r²SCAN+rVV10 predicts that a surface Zr atom (bonded to 7 O; 1.6 Å below the adsorbate-free surface's top heavy atom) beside reacted HCOOH (split into CHO2 (on Zr) and H (on O)) on hydroxylated monoclinic ZrO<sub>2</sub>(-111) surface (4.5 bridging OH/nm²) (θ = 0.75 nm⁻²) (remark: other products may be lower) has a shortest bond length Zr-O of 2.04 Å and a longest bond length Zr-O of 2.34 Å.